Formula; Space group; Case; Functional; Result
NiCo₂Si₆; P3̄m1, No. 164; (112̄0)-oriented surface, 7.5 Å thick film; PBEsol; "average nearest-neighbour interatomic distance 2.287 Å; separation of the film's two opposite outermost atomic planes 5.785 Å; minimum interatomic distance 2.256 Å"
AlGa₁₀SbP₁₂; P1, No. 1; -; PBEsol; volume 20.6 A^3/atom